Calculated properties

## Sr4BiSbBr2 in No. 11, periodic 2/2 multilayer
r2SCAN meta-GGA results
mh* (harmonic average over directions): 0.538 m_e

## ZrCrV4C2 in No. 38, periodic 1/1 multilayer
GGA-PBEsol results
volume: 11.3 Å³/atom

## In2Ga2N3As in No. 156
MS2 results
calculated band gap Eg: 0.00 eV

## A15 V3Pt
LDA+SOC results
near-Fermi-level density of states (DOS, window half-width ≈ 0.4 eV): 1.273 states/eV per atom

## Ba3Ca3S5 in C2/m, 2 + 2 superlattice
PET-OMAD-S (machine-learned potential) results
bulk modulus B: 44 GPa

## ordered Sr0.5Ca0.5GeN in No. 11, periodic 2/2 multilayer
r2SCAN meta-GGA results
density: 4.844 g/cc
⟨dNN⟩: 2.044 angstrom
cell parameter a: 7.314 angstrom
lattice constant b: 3.741 angstrom
cell parameter along the c axis: 7.542 angstrom
lattice angle β of the conventional cell: 90.27 degrees

## VIr2Si3 in R3m
r2SCAN meta-GGA results
density: 9.323 g/cc
⟨dNN⟩: 2.454 angstrom
cell parameter a: 3.989 angstrom
cell parameter along the c axis: 20.15 angstrom
average distance from Ir to its 8 nearest neighbors: 2.469 angstrom

## MgSnSi2O6, sheet, two layers, parallel, Sn over Si
HSE06+D3 results
remark: doubtful
IP: 4.22 eV